DFT results

With r2SCAN+rVV10, we obtain for a gain peak (mostly the antisymmetric deformation of CH3 bonded to O) in the infrared difference spectrum (after less before, reacting groups only, field normal to the surface, 20 cm-1 line width) of the step O-H* + Hf(MeCp)2Me(OMe) → O-Hf(MeCp)2(OMe)* + CH4 on α-cristobalite SiO2(101) with 4.9 single silanols per nm² (1.6 nm² cell) (remark: not checked against measurements; the product may have lower forms) an IR band strength gained per cell, quoted for a single line with the same peak height of 7.1 km/mol. With r2SCAN+rVV10, we obtain for a gain peak (mostly the Si-H stretch of SiH bonded to Ru and three Si) in the infrared difference spectrum (after less before, reacting groups only, field normal to the surface, 20 cm-1 line width) of the step Si-H* + RuCp2 → Si-Ru(C5H5)* + CpH on H–Si(100)(2×1) with one Si–H bond per dimer atom (1.2 nm² cell) (remark: not checked against measurements; this method's intensities are noisy on Si and Ge, and weak ones by twofold or more; the product may have lower forms) an IR band strength gained per cell, quoted for a single line with the same peak height of 13 km/mol.